intermetallic CuPt3 in Pmmm / PET-OMAD-S (machine-learned potential) / bulk modulus 239 GPa
ZnTlAlS3Te in P1 / PET-OMat-S (machine-learned potential) / bulk modulus 34 GPa
Sc4PTe4 in C2/m / PET-MAD-S 1.6 (machine-learned potential) / bulk modulus 50 GPa
intermetallic Y2LuRu2In in I4/mmm / PET-MAD-S 1.6 (machine-learned potential) / bulk modulus 89 GPa
Ba2MgSeO6 in Fm-3m / PBEsol / bulk modulus 130 GPa
NbMn4In in F-43m / MACE-MPA-0 (machine-learned potential) / bulk modulus 168 GPa
intermetallic Hf3LiAl2 in P4/mmm / PET-MAD-S 1.6 (machine-learned potential) / bulk modulus 103 GPa
NiPtCuAl in Pmmm / SevenNet-l3i5 (machine-learned potential) / bulk modulus 178 GPa
Na2Ag2Br3I in C2 / PBEsol / bulk modulus 18 GPa
intermetallic HfPdPb in F-43m / PBEsol / bulk modulus 126 GPa
ordered Hf0.5Ti0.5Zn2Al in P-6m2 / PBEsol / bulk modulus 109 GPa
ZrSi2C3 in I-4m2 / PET-OMAD-S (machine-learned potential) (remark: doubtful: the cell is unstable against strain in DFT) / bulk modulus 181 GPa
Hf2TaNbSiGe in C2/c / PET-OMat-S (machine-learned potential) / bulk modulus 157 GPa
MnIrCoGe in F-43m / PET-OMat-S (machine-learned potential) / bulk modulus 186 GPa
HfPt2O6 in P-31m / PBEsol / bulk modulus 225 GPa
ordered Mg0.5Cd0.25Zn0.25O in P4mm / MACE-MPA-0+D3(BJ) (machine-learned potential) / bulk modulus 144 GPa